Calculated properties

r²SCAN predicts that the (0001) surface of Bi6MgO12 (space group R-3) (remark: perhaps lowered by a distortion) has a surface energy σ of 0.23 J m⁻². r²SCAN, for the best-conducting or the mean polarisation gives Hf3InN (space group Cmcm) (remark: above a zero of ε1 at 1.57 eV that is too damped to count) an energy of the first plasmon for the polarisation of highest conductivity or averaged over polarisations of 15.83 eV. HSE06 predicts that Ca4ZnO5 (space group I4) has a magnetic moment per atom of 0.00 Bohr magnetons per atom. HSE06 gives CaFeTeO6 (space group C2) a computed VBM–CBM gap of 2.07 eV.